When a (1 0 0) slab of tetragonal Ca2BeN2 [I4/mmm, tetragonal] (d_slab = 5.3 Å) is calculated with PBEsol, the WF is 3.47 eV.

When the (010) surface of Ti2W2C3 [C2/m] (7.6 Å film) is calculated with HSE06, the WF is 3.62 eV.

When the (110) surface of Zr2NbPd [P4/mmm] (9.5 Å film) is calculated with HSE06, the WF is 3.99 eV.

When a (10-10) slab of trigonal MnFe [P-3m1, trigonal] (d_slab = 4.2 Å) is calculated with PBEsol (remark: doubtful), the WF is 4.77 eV.

We ran LDA on a (10-10) slab of trigonal MgLaNi2As2 [P-3m1, trigonal] (d_slab = 10.7 Å) and found that its WF is 4.66 eV.

When a (1 1 0) slab of orthorhombic NbMo2Pt [Ama2, orthorhombic] (d_slab = 4.1 Å) is calculated with HSE06, the WF is 4.33 eV.

We ran PBEsol on the (010) surface of Sc3AsSe2 [C2/m] (17.2 Å film) and found that its WF is 3.57 eV.

When a (1 0 0) slab of tetragonal Zr4RhGa [I422, tetragonal] (d_slab = 13.3 Å) is calculated with PBEsol, the WF is 3.46 eV.

We ran optPBE-vdW on a (0 1 0) slab of orthorhombic CaMg2Rh [Pnma, orthorhombic] (d_slab = 3.9 Å) and found that its WF is 3.32 eV.

When the (110) surface of MoPt2 [Immm] (13.5 Å film) is calculated with r2SCAN, the WF is 5.23 eV.

We ran LDA on a (110)-oriented slab of LaY3In2 (thickness ≈ 9 Å, indexed as {10-10} in the underlying hexagonal cell, Pb substituted for the outermost In) and found that its WF is 3.74 eV.

When the (100) surface of Ca2Zn3 [P4/mbm] (14.1 Å film) is calculated with PBEsol, the WF is 2.73 eV.

When a (1 0 0) slab of tetragonal GaAl2P2Sb [I-4m2, tetragonal] (d_slab = 6.0 Å) is calculated with r2SCAN+SOC, the WF is 5.07 eV.

When a (1 1 0) slab of tetragonal SrLa2Ag [P4mm, tetragonal] (d_slab = 8.0 Å) is calculated with PBEsol, the WF is 2.75 eV.

We ran r2SCAN on a (1 0 0) slab of tetragonal Y4Ru3Ni [I4/mmm, tetragonal] (d_slab = 4.7 Å) and found that its WF is 2.85 eV.

When the (100) surface of Co3Pt4Ni [I4/mmm] (9.4 Å film) is calculated with HSE06, the WF is 4.71 eV.

When the (101) surface of Ag3Cu2 [P4/nmm] (11.2 Å film) is calculated with AM05, the WF is 4.12 eV.

We ran r2SCAN+SOC on the (11-20) surface of HfCuZn [P-6m2] (6.4 Å film) and found that its WF is 4.47 eV.

We ran HSE06 on a (1 0 0) slab of tetragonal Ti6CoCu [I4/mmm, tetragonal] (d_slab = 8.4 Å) and found that its WF is 3.84 eV.

When a (100)-oriented slab of Co3Si (≈8 Å thick, Co → Rh substitution at the outermost Co sites) is calculated with HSE12s (remark: doubtful), the WF is 4.78 eV.

We ran LDA on the (010) surface of PtNiCu2Al6 [Cm] (4.1 Å film) and found that its WF is 4.65 eV.

When the (100) surface of SrPd2ZnAl [I-4m2] (8.3 Å film) is calculated with r2SCAN+D3(BJ)-ATM, the WF is 3.73 eV.

We ran r2SCAN+SOC on a (11-20) slab of rhombohedral PdSnSe2 [R-3m, rhombohedral] (d_slab = 5.9 Å) and found that its WF is 4.72 eV.

We ran PBEsol on a (1 0 0) slab of tetragonal YPd2Ge2 [I4/mmm, tetragonal] (d_slab = 4.2 Å) and found that its WF is 4.50 eV.